Formula; System; Method; Remark; Aluminum 2p3/2 core-electron binding energy shift (ΔCEBE) from the same level in the substrate [eV]
OH-terminated amorphous Al2O3 (7.2 OH nm⁻²); "surface Al atom (bonded to 4 O, and to N of the adsorbate; 1.7 Å below the adsorbate-free surface's top heavy atom) beside intact adsorbed SiH2(NEt2)2, θ = 0.45 nm⁻²"; HSE06 ΔSCF on r2SCAN+rVV10 geometries; "its lab check passed, but had no case like this; one small patch, and a learned potential made the glass; the surface is metastable, as it has a lower form"; 0.60